Computed values

* ordered LiBr0.5Cl0.5 (#166): r²SCAN energy relative to the P4/mmm order -5.541 meV/atom
* Nb2CN (#74): PBE (remark: doubtful: it includes the strain energy of another functional's geometry) energy relative to the P4/mmm order -20.70 meV/atom
* zirconium niobium nitride (ZrNbN2) (#74): PBE (remark: doubtful: it includes the strain energy of another functional's geometry) energy relative to the P4/mmm order -11.93 meV/atom
* Sn3PbSeS3 (#74): r²SCAN energy relative to the P4/mmm order -4.942 meV/atom